Y3PtSi3 (C2/m) by r2SCAN → imaginary part of the interband dielectric function at 3 eV 14, imaginary part of the interband dielectric function at 5 eV 9.1
ScNiB4 (I4/mmm) by r2SCAN → imaginary part of the interband dielectric function at 0.5 eV 49, imaginary part of the interband dielectric function at 0.75 eV 39, imaginary part of the interband dielectric function at 1 eV 25, imaginary part of the interband dielectric function at 1.25 eV 23, imaginary part of the interband dielectric function at 1.5 eV 20, imaginary part of the interband dielectric function at 2 eV 19
Hg3ZnSe4 (I-42m) by r²SCAN+rVV10 → imaginary part of the interband dielectric function at 3 eV 7.6, imaginary part of the interband dielectric function at 5 eV 6.8
Cr2CoB2 (Cmmm) by r2SCAN → imaginary part of the interband dielectric function at 0.5 eV 34, imaginary part of the interband dielectric function at 0.75 eV 35, imaginary part of the interband dielectric function at 1 eV 36, imaginary part of the interband dielectric function at 1.25 eV 31, imaginary part of the interband dielectric function at 1.5 eV 26, imaginary part of the interband dielectric function at 2 eV 24
La2RhGa (P21/m) by r2SCAN → imaginary part of the interband dielectric function at 0.5 eV 99, imaginary part of the interband dielectric function at 0.75 eV 62, imaginary part of the interband dielectric function at 1 eV 45, imaginary part of the interband dielectric function at 1.25 eV 32, imaginary part of the interband dielectric function at 1.5 eV 23, imaginary part of the interband dielectric function at 2 eV 14
Sc6NiPt5 (Cmmm) by r2SCAN → imaginary part of the interband dielectric function at 3 eV 4.2, imaginary part of the interband dielectric function at 5 eV 18
Mg2Au4InSn (R-3m) by r2SCAN → imaginary part of the interband dielectric function at 3 eV 5.6, imaginary part of the interband dielectric function at 5 eV 3.2
PdPt4Se8 (R-3m) by r2SCAN → imaginary part of the interband dielectric function at 0.5 eV 18, imaginary part of the interband dielectric function at 0.75 eV 27, imaginary part of the interband dielectric function at 1 eV 22, imaginary part of the interband dielectric function at 1.25 eV 14, imaginary part of the interband dielectric function at 1.5 eV 17, imaginary part of the interband dielectric function at 2 eV 16
CoRhSi (P4/nmm) by r2SCAN → imaginary part of the interband dielectric function at 0.5 eV 54, imaginary part of the interband dielectric function at 0.75 eV 43, imaginary part of the interband dielectric function at 1 eV 35, imaginary part of the interband dielectric function at 1.25 eV 27, imaginary part of the interband dielectric function at 1.5 eV 22, imaginary part of the interband dielectric function at 2 eV 17
DyRhZn (Pnma) by r2SCAN → imaginary part of the interband dielectric function at 0.5 eV 71, imaginary part of the interband dielectric function at 0.75 eV 40, imaginary part of the interband dielectric function at 1 eV 36, imaginary part of the interband dielectric function at 1.25 eV 28, imaginary part of the interband dielectric function at 1.5 eV 24, imaginary part of the interband dielectric function at 2 eV 22
Ni3Cu2Ge2 (R-3m) by r2SCAN → imaginary part of the interband dielectric function at 0.5 eV 46, imaginary part of the interband dielectric function at 0.75 eV 40, imaginary part of the interband dielectric function at 1 eV 23, imaginary part of the interband dielectric function at 1.25 eV 16, imaginary part of the interband dielectric function at 1.5 eV 13, imaginary part of the interband dielectric function at 2 eV 14
MgZrCoPt (F-43m) by r2SCAN → imaginary part of the interband dielectric function at 0.5 eV 62, imaginary part of the interband dielectric function at 0.75 eV 20, imaginary part of the interband dielectric function at 1 eV 13, imaginary part of the interband dielectric function at 1.25 eV 13, imaginary part of the interband dielectric function at 1.5 eV 18, imaginary part of the interband dielectric function at 2 eV 20
ScCr2Al4 (I4/mmm) by r2SCAN → imaginary part of the interband dielectric function at 0.5 eV 16, imaginary part of the interband dielectric function at 0.75 eV 25, imaginary part of the interband dielectric function at 1 eV 22, imaginary part of the interband dielectric function at 1.25 eV 22, imaginary part of the interband dielectric function at 1.5 eV 24, imaginary part of the interband dielectric function at 2 eV 24
TaNiPd2 (I4/mmm) by r2SCAN → imaginary part of the interband dielectric function at 0.5 eV 1.2, imaginary part of the interband dielectric function at 0.75 eV 14, imaginary part of the interband dielectric function at 1 eV 21, imaginary part of the interband dielectric function at 1.25 eV 21, imaginary part of the interband dielectric function at 1.5 eV 24, imaginary part of the interband dielectric function at 2 eV 31
Mg6InGa6 (Immm) by r2SCAN → imaginary part of the interband dielectric function at 0.5 eV 197, imaginary part of the interband dielectric function at 0.75 eV 101, imaginary part of the interband dielectric function at 1 eV 58, imaginary part of the interband dielectric function at 1.25 eV 41, imaginary part of the interband dielectric function at 1.5 eV 27, imaginary part of the interband dielectric function at 2 eV 14
Hf2ZrZn3 (P4/mmm) by r2SCAN → imaginary part of the interband dielectric function at 0.5 eV 45, imaginary part of the interband dielectric function at 0.75 eV 37, imaginary part of the interband dielectric function at 1 eV 30, imaginary part of the interband dielectric function at 1.25 eV 24, imaginary part of the interband dielectric function at 1.5 eV 28, imaginary part of the interband dielectric function at 2 eV 27
LuB4 (P4/mbm) by r2SCAN → imaginary part of the interband dielectric function at 0.5 eV 49, imaginary part of the interband dielectric function at 0.75 eV 45, imaginary part of the interband dielectric function at 1 eV 27, imaginary part of the interband dielectric function at 1.25 eV 16, imaginary part of the interband dielectric function at 1.5 eV 10, imaginary part of the interband dielectric function at 2 eV 7.0
La2NiCu3As4 (P-4m2) by r2SCAN → imaginary part of the interband dielectric function at 3 eV 11, imaginary part of the interband dielectric function at 5 eV 8.2
Ca3Pd8Ag (R3m) by r2SCAN → imaginary part of the interband dielectric function at 0.5 eV 59, imaginary part of the interband dielectric function at 0.75 eV 48, imaginary part of the interband dielectric function at 1 eV 41, imaginary part of the interband dielectric function at 1.25 eV 33, imaginary part of the interband dielectric function at 1.5 eV 25, imaginary part of the interband dielectric function at 2 eV 15
Hf2ZrGa4 (I4/mmm) by r2SCAN → imaginary part of the interband dielectric function at 0.5 eV 36, imaginary part of the interband dielectric function at 0.75 eV 16, imaginary part of the interband dielectric function at 1 eV 15, imaginary part of the interband dielectric function at 1.25 eV 18, imaginary part of the interband dielectric function at 1.5 eV 16, imaginary part of the interband dielectric function at 2 eV 21
Sb2Po2S (R-3m) by r²SCAN+rVV10 → imaginary part of the interband dielectric function at 3 eV 21, imaginary part of the interband dielectric function at 5 eV 2.6
Y6FeAl2 (P-62m) by r2SCAN → imaginary part of the interband dielectric function at 0.5 eV 42, imaginary part of the interband dielectric function at 0.75 eV 43, imaginary part of the interband dielectric function at 1 eV 36, imaginary part of the interband dielectric function at 1.25 eV 22, imaginary part of the interband dielectric function at 1.5 eV 20, imaginary part of the interband dielectric function at 2 eV 12
SrSbSe2F (P4/nmm) by r²SCAN+rVV10 → imaginary part of the interband dielectric function at 0.5 eV 23, imaginary part of the interband dielectric function at 0.75 eV 25, imaginary part of the interband dielectric function at 1 eV 35, imaginary part of the interband dielectric function at 1.25 eV 42, imaginary part of the interband dielectric function at 1.5 eV 13, imaginary part of the interband dielectric function at 2 eV 10
1T-CoTe2 by r²SCAN+rVV10 → imaginary part of the interband dielectric function at 3 eV 8.4, imaginary part of the interband dielectric function at 5 eV 6.8
Nb6RhPd (Pm-3) by r2SCAN → imaginary part of the interband dielectric function at 0.5 eV 130, imaginary part of the interband dielectric function at 0.75 eV 83, imaginary part of the interband dielectric function at 1 eV 69, imaginary part of the interband dielectric function at 1.25 eV 58, imaginary part of the interband dielectric function at 1.5 eV 52, imaginary part of the interband dielectric function at 2 eV 36
BaSrIn2Sn2 (P63/mmc) by r2SCAN → imaginary part of the interband dielectric function at 0.5 eV 4.1, imaginary part of the interband dielectric function at 0.75 eV 8.4, imaginary part of the interband dielectric function at 1 eV 9.7, imaginary part of the interband dielectric function at 1.25 eV 19, imaginary part of the interband dielectric function at 1.5 eV 26, imaginary part of the interband dielectric function at 2 eV 27
Ba2Cu3 (R-3m) by r2SCAN → imaginary part of the interband dielectric function at 0.5 eV 48, imaginary part of the interband dielectric function at 0.75 eV 40, imaginary part of the interband dielectric function at 1 eV 27, imaginary part of the interband dielectric function at 1.25 eV 18, imaginary part of the interband dielectric function at 1.5 eV 11, imaginary part of the interband dielectric function at 2 eV 8.4
La3NiIr (C2/m) by r2SCAN → imaginary part of the interband dielectric function at 3 eV 12, imaginary part of the interband dielectric function at 5 eV 6.1
Zr6AgAu (Pm-3) by r2SCAN → imaginary part of the interband dielectric function at 3 eV 9.9, imaginary part of the interband dielectric function at 5 eV 7.3
AgGa14Al (P4/mmm) by r2SCAN → imaginary part of the interband dielectric function at 3 eV 5.2, imaginary part of the interband dielectric function at 5 eV 1.2
HfCu2Ag (Fm-3m) by r2SCAN → imaginary part of the interband dielectric function at 0.5 eV 95, imaginary part of the interband dielectric function at 0.75 eV 38, imaginary part of the interband dielectric function at 1 eV 25, imaginary part of the interband dielectric function at 1.25 eV 18, imaginary part of the interband dielectric function at 1.5 eV 14, imaginary part of the interband dielectric function at 2 eV 7.7
Zr6CuSb2 (P-62m) by r2SCAN → imaginary part of the interband dielectric function at 0.5 eV 37, imaginary part of the interband dielectric function at 0.75 eV 30, imaginary part of the interband dielectric function at 1 eV 31, imaginary part of the interband dielectric function at 1.25 eV 30, imaginary part of the interband dielectric function at 1.5 eV 26, imaginary part of the interband dielectric function at 2 eV 21